Computed values

optB88-vdW//rev-vdW-DF2 predicts that the reaction Ru(hfac)2(CO)2* → Ru(hfac)2(CO)* + CO* on Ru(0001) precovered with 0.6 hfac per nm² (1.59 nm² cell, hfac: hexafluoroacetylacetonate) (remark: the same calculation in rev-vdW-DF2 missed its lab check on clean surfaces' barriers) has an energy of the transition state less that on the clean surface, both relative to the gas of -0.19 eV. r2SCAN+rVV10//rev-vdW-DF2 gives the reaction Ir(MeCp)(chd)* → Ir(cyclo[CH2CHCHCHCHCH])(MeCp)* + H* on Ir(211) precovered with 5.5 H per nm² (1.82 nm² cell, chd: 1,3-cyclohexadiene) (remark: the same calculation in rev-vdW-DF2 missed its lab check on clean surfaces' barriers; the clean surface's value is doubtful; it binds differently on the clean surface) an energy of the transition state less that on the clean surface, both relative to the gas of 0.85 eV. RPBE//rev-vdW-DF2 gives the reaction Mo(CO)6* → Mo(CO)5* + CO* on Mo(321) precovered with 10.8 H per nm² (1.67 nm² cell) (remark: the saddle has no imaginary mode on a rigid slab; the clean surface was searched harder than the layer) an energy of the transition state less that on the clean surface, both relative to the gas of 2.00 eV.